First-principles data

Formula  Symmetry  System  Functional  Remark  Result
amorphous Al2O3 with 7.2 OH/nm²  -  band of the O-H stretch of OH bonded to Al and Hf (one mode per cell) at the reacting site after the step O-H* + HfCl4 → O-HfCl3* + HCl, simulation cell of 1.1 nm²  rev-vdW-DF2  one small patch, and a learned potential made the glass; other bonds also changed, which the equation doesn't show; the product may have lower forms  mean length of the stretching bonds 0.971 Å
hexagonal lanthana  -  Al_La-Si_La, charge -1, C1 symmetry, local vibrational mode: the 7th highest of 7, mainly a stretch of O-Si  r2SCAN  the structure may be metastable in r2SCAN; may lie within the host's longitudinal optical band  share of the mode's kinetic energy (on an O 1.78 Å from the defect's Si) 0.41; share of the mode's kinetic energy (on the defect's Si) 0.26; share of the mode's kinetic energy (on an O 1.72 Å from the defect's Si) 0.03; angle of the motion from the c axis (for the defect's Si) 59 degrees
HZO  Pc, No. 7  Al_Hf-F_O, polar orthorhombic phase, Hf and Zr in alternate (001) planes, charge -1, spin 1/2, on the O site with 2 Hf and 1 Zr at a mean 2.11 Å, about C1 symmetry, nucleus: Zr with 6 O at 2.05 to 2.25 Å and 1 F at 2.56 Å, with the most spin  PBEsol on HSE06 geometries  not checked against measurements  quadrupole coupling eQVzz/h of ⁹¹Zr -55.9 MHz
product complex of the gas-phase ligand exchange MoO2(acac)2 + BCl3 → MoO2(acac)Cl + BCl2OC(CH3)(CHC(CH3)(O))  -  singlet; acac: acetylacetonate  ωB97X-D3(BJ)  -  B-O distance (bond that the reaction forms) 1.49 Å; B-O Mayer bond order (bond that the reaction forms) 1.83